| Formula | Case | Functional | Remark | Result |
|---|---|---|---|---|
| freestanding (011)-oriented Hf0.5Zr0.5O2 thin film 4 cation layers thick, cut from the ferroelectric orthorhombic Pca2_1 phase | polar axis c, Hf and Zr in alternate planes, 1×2 cell, with 1 × (O²⁻ added on the positive face and O²⁻ taken off on the negative face) per 75 Å² cell, faces named by its polarization as cut | r2SCAN+rVV10 | not checked against measurements; the film left that phase as it relaxed, and what it became depends on the search | separation of cation layers 1 and 2 (layer 1 at the face with positive polarization charge) 1.017 Å; separation of cation layers 2 and 3 (layer 1 at the face with positive polarization charge) 2.477 Å; separation of cation layers 3 and 4 (layer 1 at the face with positive polarization charge) 1.333 Å |
| freestanding (101)-oriented HfO2 thin film 6 cation layers thick, cut from the ferroelectric orthorhombic Pca2_1 phase | polar axis c, with 1 × (F⁻ added on the positive face and O replaced by F on the negative face) per 36 Å² cell | r2SCAN+rVV10 | not checked against measurements | separation of cation layers 1 and 2 (layer 1 at the face with positive polarization charge) 1.631 Å; separation of cation layers 2 and 3 (layer 1 at the face with positive polarization charge) 1.891 Å; separation of cation layers 3 and 4 (layer 1 at the face with positive polarization charge) 1.734 Å; separation of cation layers 4 and 5 (layer 1 at the face with positive polarization charge) 1.949 Å; separation of cation layers 5 and 6 (layer 1 at the face with positive polarization charge) 1.624 Å |
| freestanding ZrO2 membrane with (101) faces and 5 cation layers, derived from the tetragonal P42/nmc polymorph | indexed on a 3.6 × 3.6 × 5.2 Å cell, with 1 × (O replaced by 2 Cl) on each face per 45 Å² cell | r2SCAN+rVV10 | not checked against measurements | d_1,2 (cation layers numbered from the surface, mean of both surfaces) 2.960 Å; d_2,3 (cation layers numbered from the surface, mean of both surfaces) 2.961 Å |